## hydroxylated monoclinic HfO2 (001) facet with 7.6 μ-OH groups per nm², C atom (bonded to H and 2 C; one of 3 alike) of intact adsorbed pyridine, adsorbate coverage of 0.95 per nm²
r²SCAN on r²SCAN+rVV10 geometries results
ground-state Bader charge of C: -0.02 e
Bader atomic charge q(C) in the core-hole final state, hole charge counted: -1.24 e
number of electrons gained by the adsorbate on core-hole formation from Bader analysis, which overestimates the charge transfer: 0.13
max–min spread in initial-state C 1s chemical shifts among like atoms: 0.36 eV

## (101) surface of α-cristobalite SiO2 with a single-silanol density of 4.9 nm⁻², C atom (in C2H6GaN; bonded to 3 H and N; one of 2 alike) of the adsorbed product of the step O-Ga(NMe2)2* + H → O-Ga(NMe2)* + HNMe2 (earlier: Ga(NMe2)3 monomer binds at O-H and loses NMe2 as HNMe2), adsorbate coverage of 0.61 per nm²
r²SCAN on r²SCAN+rVV10 geometries results
remark: the product may have lower forms
ground-state Bader charge of C: 0.35 e
Bader atomic charge q(C) in the core-hole final state, hole charge counted: -0.75 e
number of electrons gained by the adsorbate on core-hole formation from Bader analysis, which overestimates the charge transfer: 0.12
max–min spread in initial-state C 1s chemical shifts among like atoms: 0.06 eV